[r2SCAN ΔSCF on r2SCAN+rVV10 geometries] dried non-crystalline SiO2 with strained, surface-exposed Si and free OH at an areal density of 1.4 nm⁻², Cl atom (in Cl5Ta; bonded to Ta, and to Si of the surface) of reacted TaCl5 (inserted into a surface Si-O bond), areal coverage of 0.69 per square nanometer (remark: not checked against measurements; one small patch, and a learned potential made the glass; the surface is metastable, as it has a lower form; other products may be lower): core-level Cl 2p3/2 binding-energy shift (relative to Cl bonded to Ta in gaseous TaCl5, the mean over its unlike such atoms) = 0.17 eV, initial-state part of the Cl 2p3/2 shift (relative to Cl bonded to Ta in gaseous TaCl5, the mean over its unlike such atoms) = 0.51 eV, final-state (screening) part of the Cl 2p3/2 shift (relative to Cl bonded to Ta in gaseous TaCl5, the mean over its unlike such atoms) = -0.34 eV